FeNi15Ga2Sb2 (R-3m) by r2SCAN meta-GGA -> bulk modulus K 198 GPa